formula & symmetry & method & HSE06 Fermi surface complexity factor for electrons & smallest principal electron effective mass (HSE06) [m_e] & maximum eigenvalue of the electron effective mass tensor at the HSE06 level [m_e] & assured electron complexity factor (HSE06) & assured electron density-of-states effective mass (HSE06) [m_e] & HSE06 minimum same-k energy spacing from the lowest conduction band to the next near the conduction band minimum (up to 5 eV) [eV] \\
\hline
In$_{6}$TeO$_{12}$ & R$\bar{3}$ & HSE06 & 1 & 0.22 & 0.24 & 1 & 0.23 & 3.86 \\